Within GGA-PBE, ReBe2 (space group Fd-3m) is found to have a ΔEf of -0.36 eV per atom.
C8H6O4S2 (space group P-1) was studied in r2SCAN+D4, where its ΔEf equals -0.40 eV per atom.
KTlF4 (space group I4_1/a) was studied in GGA-PBE, where its ΔEf equals -2.14 eV per atom.
Mg2Cr4SeS7 (space group R3m) was studied in r²SCAN, where its ΔEf equals -1.22 eV per atom.
AlGe2O5(OH) (space group Pnma) was studied in r²SCAN, where its ΔEf equals -2.09 eV per atom.
LuCr2VS6 (space group R-3) was studied in r2SCAN+rVV10, where its ΔEf equals -1.40 eV per atom.
Ca2PaSi6 (space group P-3m1) was studied in GGA-PBEsol, where its ΔEf equals -0.37 eV per atom.
Within r²SCAN, PbYMn2O6 (space group Pmc2_1) is found to have a ΔEf of -2.36 eV per atom.
Within r²SCAN, Na6Si2O7 (space group P1) is found to have a ΔEf of -2.34 eV per atom. Measurements on Na6Si2O7 (phase not stated) find a formation enthalpy of -3632 kJ/mol, or -2.5095 eV/atom (298 K).
NaIr2As2 (space group I4/mmm) was studied in r²SCAN, where its ΔEf equals -0.43 eV per atom.
Within GGA-PBE, BaGd2CoO5 (space group Immm) is found to have a ΔEf of -2.66 eV per atom.
Ca2GdAs2 (space group R-3m) was studied in r²SCAN, where its ΔEf equals -1.30 eV per atom.
Within r²SCAN, MgAl2O4 (space group Cmcm) is found to have a ΔEf of -3.16 eV per atom. When MgAl2O4 (spinel, Fd-3m) is measured, the formation enthalpy is -2300.3 kJ/mol (298 K).
Within r2SCAN+D4, PH2Cl2 (space group P1) (spin-paired calculation) is found to have a ΔEf of -0.48 eV per atom.
SrFeReN4 (space group P-42c) was studied in r²SCAN, where its ΔEf equals -0.36 eV per atom.
Rb2Au3In (space group Pmma) was studied in GGA-PBE, where its ΔEf equals -0.33 eV per atom.